compound & space group & system & theory & result \\
\hline
scheelite-type BaMoO4 & I41/a & Pd substituting for Mo, 1 in 4 & hybrid DFT (HSE06) & a 5.610 angstrom; c-axis length 12.87 angstrom; average distance from the dopant site to its 4 nearest neighbors 1.792 angstrom; ΔV_atom/V_atom 0.096 % \\
rhombohedral KLi₆BiO₆ & R3̄m, rhombohedral & neutral Li vacancy (V_Li), 28-atom cell & DFT (r2SCAN) & mean outward relaxation of the nearest neighbours around the defect 0.109 angstrom; displacement d_max of the most displaced host atom 0.193 angstrom \\